Calculated properties

rev-vdW-DF2 run on SnGe4 [I41/a] finished: mean density of states in a window of roughly ±0.4 eV centred on EF = 0.047 states/eV per atom
HSE06 run on Y2Rh3PdIn2 [P3m1, trigonal] finished: mean density of states in a window of roughly ±0.4 eV centred on EF = 0.445 states/eV per atom